r2SCAN + Boltzmann transport gives pristine Al-terminated (001) surface of P21/m AuAl (cut with its top layer 1.02 Å above the next (Au) layer, primitive surface cell, cell with β = 92°) (remark: this method missed its lab check on pure metals) a diffuseness 1 - p of electron scattering (share of drift momentum lost, 0 if specular) of 0.757, an added resistivity times thickness per surface of a thick film (averaged over current directions) of 21.49 μΩ cm nm, an added resistivity times thickness per surface of a thick film (current along [010]) of 14.74 μΩ cm nm, an added resistivity times thickness per surface of a thick film (current along [100]) of 28.28 μΩ cm nm, a diffuseness 1 - p of electron scattering (share of drift momentum lost, 0 if specular) (before relaxation) of 0.749 and an added resistivity times thickness per surface of a thick film (if it were fully diffuse) of 28.38 μΩ cm nm.

LAK + Boltzmann transport predicts that Al-terminated CsCl-type NiAl(111) under a thin melt-quenched Al2O3 layer (layer of 51 atoms per nm², mean of 2 samples, 128 Å² surface cell) (remark: the same calculation in r2SCAN missed its lab check on pure metals; a learned potential made the layer) has a diffuseness 1 - p of electron scattering (share of drift momentum lost, 0 if specular) of 0.823 and an added resistivity times thickness per surface of a thick film of 13.05 μΩ cm nm.

PBEsol + Boltzmann transport gives MnP-type NiSi(010) with one adsorbed N atom per cell (114 Å² surface cell) (remark: the same calculation in r2SCAN missed its lab check on pure metals) a diffuseness 1 - p of electron scattering (share of drift momentum lost, 0 if specular) of 0.731, an added resistivity times thickness per surface of a thick film (averaged over current directions) of 15.89 μΩ cm nm, an added resistivity times thickness per surface of a thick film (current along [100]) of 12.76 μΩ cm nm, an added resistivity times thickness per surface of a thick film (current along [001]) of 19.03 μΩ cm nm, a diffuse-scattering cross-section per defect of 38.4 Å² and a rise in resistivity times thickness over the clean surface's, scaled to one defect per nm² of 8.36 μΩ cm nm.

LAK + Boltzmann transport gives MnP-type PtSi(010) roughened by 0.5 monolayer of its own atoms on random lattice sites (mean of 2 samples, 134 Å² surface cell) (remark: the same calculation in r2SCAN missed its lab check on pure metals) a diffuseness 1 - p of electron scattering (share of drift momentum lost, 0 if specular) of 0.856, an added resistivity times thickness per surface of a thick film (averaged over current directions) of 24.53 μΩ cm nm, an added resistivity times thickness per surface of a thick film (current along [100]) of 23.79 μΩ cm nm and an added resistivity times thickness per surface of a thick film (current along [001]) of 25.28 μΩ cm nm.

LAK + Boltzmann transport gives fcc Cu(110) roughened by 0.75 monolayer of its own atoms on random lattice sites (mean of 2 samples, 108 Å² surface cell) (remark: the same calculation in r2SCAN missed its lab check) a diffuseness 1 - p of electron scattering (share of drift momentum lost, 0 if specular) of 0.275, an added resistivity times thickness per surface of a thick film (averaged over current directions) of 3.62 μΩ cm nm, an added resistivity times thickness per surface of a thick film (current along [1-10]) of 3.23 μΩ cm nm and an added resistivity times thickness per surface of a thick film (current along [001]) of 4.02 μΩ cm nm.

PBEsol + Boltzmann transport gives clean, flat fcc Rh(221) surface (primitive in-plane cell) (remark: the same calculation in r2SCAN missed its lab check) a diffuseness 1 - p of electron scattering (share of drift momentum lost, 0 if specular) of 0.795, an added resistivity times thickness per surface of a thick film (averaged over current directions) of 4.42 μΩ cm nm, an added resistivity times thickness per surface of a thick film (current along [1-10]) of 3.50 μΩ cm nm, an added resistivity times thickness per surface of a thick film (current along [11-4]) of 5.33 μΩ cm nm, a diffuseness 1 - p of electron scattering (share of drift momentum lost, 0 if specular) (before relaxation) of 0.768 and an added resistivity times thickness per surface of a thick film (if it were fully diffuse) of 5.56 μΩ cm nm.

PBEsol + Boltzmann transport predicts that hcp Ru(10-10) with a flat, clean surface (cut with its top layer 0.78 Å above the next, primitive surface cell) (remark: the same calculation in r2SCAN missed its lab check) has a diffuseness 1 - p of electron scattering (share of drift momentum lost, 0 if specular) of 0.436, an added resistivity times thickness per surface of a thick film (averaged over current directions) of 2.95 μΩ cm nm, an added resistivity times thickness per surface of a thick film (current along [1-210]) of 3.21 μΩ cm nm, an added resistivity times thickness per surface of a thick film (current along [0001]) of 2.70 μΩ cm nm, a diffuseness 1 - p of electron scattering (share of drift momentum lost, 0 if specular) (before relaxation) of 0.373 and an added resistivity times thickness per surface of a thick film (if it were fully diffuse) of 6.78 μΩ cm nm.

r2SCAN + Boltzmann transport gives clean, atomically flat ThSi2-type LaSi2(100) surface (primitive in-plane cell) (remark: this method missed its lab check on pure metals; a lower electronic state was found but not used) a diffuseness 1 - p of electron scattering (share of drift momentum lost, 0 if specular) of 0.468, an added resistivity times thickness per surface of a thick film (averaged over current directions) of 12.87 μΩ cm nm, an added resistivity times thickness per surface of a thick film (current along [010]) of 8.81 μΩ cm nm, an added resistivity times thickness per surface of a thick film (current along [001]) of 16.95 μΩ cm nm, a diffuseness 1 - p of electron scattering (share of drift momentum lost, 0 if specular) (before relaxation) of 0.521 and an added resistivity times thickness per surface of a thick film (if it were fully diffuse) of 27.47 μΩ cm nm.

PBEsol + Boltzmann transport predicts that Si-terminated fluorite NiSi2(111) roughened by 0.75 monolayer of its own atoms on random lattice sites (average of 2 samples, as-cut top layer 0.78 Å above the next (Ni) layer, surface cell area 151 Å²) (remark: the same calculation in r2SCAN missed its lab check on pure metals) has a diffuseness 1 - p of electron scattering (share of drift momentum lost, 0 if specular) of 0.725 and an added resistivity times thickness per surface of a thick film of 20.55 μΩ cm nm.

r2SCAN + Boltzmann transport predicts that Al/Ti-terminated D022 Al3Ti(001) with a flat, clean surface (primitive in-plane cell) (remark: this method missed its lab check on pure metals) has a diffuseness 1 - p of electron scattering (share of drift momentum lost, 0 if specular) of 0.115, an added resistivity times thickness per surface of a thick film of 2.76 μΩ cm nm, a diffuseness 1 - p of electron scattering (share of drift momentum lost, 0 if specular) (before relaxation) of 0.098 and an added resistivity times thickness per surface of a thick film (if it were fully diffuse) of 24.00 μΩ cm nm.

PBEsol + Boltzmann transport predicts that bcc W(110) under a thin melt-quenched SiO2 layer deposited with about 4 extra O atoms per nm² (layer coverage 44 nm⁻², mean over 2 configurations, surface supercell area 114 Å²) (remark: the same calculation in r2SCAN missed its lab check; a learned potential made the layer) has a diffuseness 1 - p of electron scattering (share of drift momentum lost, 0 if specular) of 0.649, an added resistivity times thickness per surface of a thick film (averaged over current directions) of 8.71 μΩ cm nm, an added resistivity times thickness per surface of a thick film (current along [001]) of 10.78 μΩ cm nm and an added resistivity times thickness per surface of a thick film (current along [1-10]) of 6.63 μΩ cm nm.

PBEsol + Boltzmann transport gives Al-terminated θ-CuAl2(001) with 16.0 O atoms per nm², deposited at random and annealed (mean of 2 samples, 144 Å² surface cell) (remark: the same calculation in r2SCAN missed its lab check on pure metals) a diffuseness 1 - p of electron scattering (share of drift momentum lost, 0 if specular) of 0.801 and an added resistivity times thickness per surface of a thick film of 15.20 μΩ cm nm.